Within DFT-PBEsol, the (11-20) surface of CsLuS2 (P63/mmc) (3.9 Å film) is found to have an average nearest-neighbor distance of 2.767 angstrom, a slab thickness between the outermost nuclei of 2.839 angstrom and a smallest interatomic separation of 2.531 angstrom.

Within DFT-PBEsol, the (1 0 0) facet of iron cobalt silicide FeCoSi2 (P2_1) (4.4 Å film) is found to have an average nearest-neighbor distance of 2.273 angstrom, a slab thickness between the outermost nuclei of 2.834 angstrom and a smallest interatomic separation of 2.246 angstrom.

Within DFT-PBE, the (110) surface of LaPtGe (I41md) (4.6 Å film) is found to have an average nearest-neighbor distance of 2.592 angstrom, a slab thickness between the outermost nuclei of 2.962 angstrom and a smallest interatomic separation of 2.416 angstrom.

Within DFT-PBE, the (11-20) surface of AgAl (R-3m) (13.3 Å film) is found to have an average nearest-neighbor distance of 2.768 angstrom, a slab thickness between the outermost nuclei of 11.80 angstrom and a smallest interatomic separation of 2.715 angstrom.

Within DFT-r2SCAN, the (110) surface of R-Nb2O5 (C2/m) (11.0 Å film) is found to have an average nearest-neighbor distance of 1.840 angstrom, a slab thickness between the outermost nuclei of 9.545 angstrom and a smallest interatomic separation of 1.777 angstrom.

Within DFT-PBEsol, the (1 0 0) facet of cobalt zirconium silicide Co2ZrSi2 (I4/mmm) (5.6 Å film) is found to have an average nearest-neighbor distance of 2.322 angstrom, a slab thickness between the outermost nuclei of 3.990 angstrom and a smallest interatomic separation of 2.170 angstrom.

The (0 0 1) facet of nickel antimonide Ni3Sb4 (C2/m) (10.4 Å film) was studied in DFT-PBEsol, where its average nearest-neighbor distance equals 2.537 angstrom, its slab thickness between the outermost nuclei equals 8.449 angstrom and its smallest interatomic separation equals 2.465 angstrom.

The (0 0 1) facet of scandium aluminum oxide ScAlO3 (C2/m) (19.2 Å film) was studied in DFT-PBE, where its average nearest-neighbor distance equals 1.932 angstrom, its slab thickness between the outermost nuclei equals 17.05 angstrom and its smallest interatomic separation equals 1.806 angstrom.

The (11-20) facet of Si5C (P3m1) (7.2 Å film) was studied in DFT-PBE, where its average nearest-neighbor distance equals 2.113 angstrom, its slab thickness between the outermost nuclei equals 6.508 angstrom and its smallest interatomic separation equals 1.829 angstrom.

Within DFT-PBEsol, a sheet of Sn3SeS5 is found to have an average nearest-neighbor distance of 2.582 angstrom, a height difference Δz between the highest and lowest atoms of 3.095 angstrom, a lattice constant a of 6.357 angstrom, an average distance d_avg from Se to the 3 nearest atoms of 2.687 angstrom and an average distance d_avg from S to the 3 nearest atoms of 2.574 angstrom.

Within DFT-PBEsol, the (1 1 1) facet of L12 ScPd3 (9.1 Å film) is found to have an average nearest-neighbor distance of 2.716 angstrom, a slab thickness between the outermost nuclei of 6.785 angstrom and a smallest interatomic separation of 2.702 angstrom.

The (1 0 0) facet of rutile GeO2 (8.9 Å film) was studied in DFT-PBE, where its average nearest-neighbor distance equals 1.877 angstrom, its slab thickness between the outermost nuclei equals 8.712 angstrom and its smallest interatomic separation equals 1.845 angstrom.

The (1 0 0) facet of tetragonal BaFe2As2 (I4/mmm) (5.9 Å film) was studied in DFT-PBE (remark: doubtful), where its average nearest-neighbor distance equals 2.448 angstrom, its slab thickness between the outermost nuclei equals 4.305 angstrom and its smallest interatomic separation equals 2.203 angstrom.

Within DFT-PBE, the (1 1 1) facet of thallium tin chloride Tl2SnCl6 (Fm-3m) (11.9 Å film) is found to have an average nearest-neighbor distance of 2.663 angstrom, a slab thickness between the outermost nuclei of 8.838 angstrom and a smallest interatomic separation of 2.459 angstrom.

The (0001) facet of rhombohedral Sb (R-3m) (14.7 Å film) was studied in DFT-PBEsol, where its average nearest-neighbor distance equals 2.924 angstrom, its slab thickness between the outermost nuclei equals 12.64 angstrom and its smallest interatomic separation equals 2.923 angstrom.

Within DFT-PBE, the (1 0 0) facet of titanium vanadium oxide TiVO4 (I-4m2) (5.6 Å film) is found to have an average nearest-neighbor distance of 1.845 angstrom, a slab thickness between the outermost nuclei of 4.583 angstrom and a smallest interatomic separation of 1.746 angstrom.

A sheet of BiSb3Te6 (Cm) (1 layer) was studied in PBE+D3(BJ), where its average nearest-neighbor distance equals 3.020 angstrom, its height difference Δz between the highest and lowest atoms equals 7.476 angstrom, its lattice constant a equals 4.263 angstrom and its lattice parameter b equals 7.395 angstrom.

Within rVV10, a nanosheet of AlB3P4 (C2/m) (1 layer) is found to have an average nearest-neighbor distance of 1.938 angstrom, a height difference Δz between the highest and lowest atoms of 3.621 angstrom, a lattice constant a of 6.625 angstrom and a lattice parameter b of 11.43 angstrom.

The (11-20) facet of ordered Ga0.8Al0.2P (R3m) (3.8 Å film) was studied in DFT (LDA), where its average nearest-neighbor distance equals 2.267 angstrom, its slab thickness between the outermost nuclei equals 2.356 angstrom and its smallest interatomic separation equals 2.263 angstrom.

Within DFT-PBEsol, a thin film exposing the (001) face of Nb (about 10 Å thick, with Ag for the outermost Nb) is found to have an average nearest-neighbor distance of 2.827 angstrom, a height difference Δz between the highest and lowest atoms of 8.170 angstrom and a nearest-neighbor distance between a substituted site and the rest of the film of 2.865 angstrom.

The (1 0 0) facet of tetragonal rutile VO2 (9.2 Å film) was studied in DFT-PBE, where its average nearest-neighbor distance equals 1.840 angstrom, its slab thickness between the outermost nuclei equals 8.836 angstrom and its smallest interatomic separation equals 1.753 angstrom.

The (100) surface of TaV (Cmmm) (9.6 Å film) was studied in DFT-PBE, where its average nearest-neighbor distance equals 2.634 angstrom, its slab thickness between the outermost nuclei equals 7.812 angstrom and its smallest interatomic separation equals 2.558 angstrom.

Within DFT-PBE, the (1 1 0) facet of intermetallic RhPtAl2 (P4/mmm) (11.0 Å film) is found to have an average nearest-neighbor distance of 2.560 angstrom, a slab thickness between the outermost nuclei of 8.923 angstrom and a smallest interatomic separation of 2.473 angstrom.

A nanosheet of ordered Ge0.5Si0.5CrTe3 (R3) (2 layers) was studied in rVV10, where its average nearest-neighbor distance equals 2.595 angstrom, its height difference Δz between the highest and lowest atoms equals 10.42 angstrom and its average spacing between adjacent layers equals 6.931 angstrom.

The (100) surface of InAlP2 (Pmn21) (4.0 Å film) was studied in DFT-r2SCAN, where its average nearest-neighbor distance equals 2.340 angstrom, its slab thickness between the outermost nuclei equals 2.558 angstrom and its smallest interatomic separation equals 2.289 angstrom.

The (0 0 1) facet of B19 MoPt (14.7 Å film) was studied in DFT (LDA), where its average nearest-neighbor distance equals 2.686 angstrom, its slab thickness between the outermost nuclei equals 12.78 angstrom and its smallest interatomic separation equals 2.658 angstrom.

The (1 1 0) facet of molybdenum ruthenium silicide MoRuSi (F-43m) (10.2 Å film) was studied in DFT-r2SCAN, where its average nearest-neighbor distance equals 2.441 angstrom, its slab thickness between the outermost nuclei equals 8.108 angstrom and its smallest interatomic separation equals 2.393 angstrom.

A nanosheet of NbOBrI (C2) (2 layers) was studied in PBE+D3(BJ), where its average nearest-neighbor distance equals 2.290 angstrom, its height difference Δz between the highest and lowest atoms equals 11.16 angstrom and its average spacing between adjacent layers equals 6.946 angstrom.

The (11-20) facet of GeSiC (P3m1) (5.0 Å film) was studied in DFT-PBE, where its average nearest-neighbor distance equals 1.852 angstrom, its slab thickness between the outermost nuclei equals 4.312 angstrom and its smallest interatomic separation equals 1.487 angstrom.

The (11-20) surface of WC-type TaC (P-6m2) (9.2 Å film) was studied in DFT-PBE, where its average nearest-neighbor distance equals 2.176 angstrom, its slab thickness between the outermost nuclei equals 7.384 angstrom and its smallest interatomic separation equals 2.045 angstrom.

Within DFT-PBE, the (11-20) facet of cadmium zinc sulfide Cd2ZnS3 (P3m1) (4.1 Å film) is found to have an average nearest-neighbor distance of 2.374 angstrom, a slab thickness between the outermost nuclei of 2.542 angstrom and a smallest interatomic separation of 2.267 angstrom.

Within DFT-PBEsol, the (0 1 0) facet of TaWGeSi3 (Amm2) (6.9 Å film) is found to have an average nearest-neighbor distance of 2.574 angstrom, a slab thickness between the outermost nuclei of 5.219 angstrom and a smallest interatomic separation of 2.459 angstrom.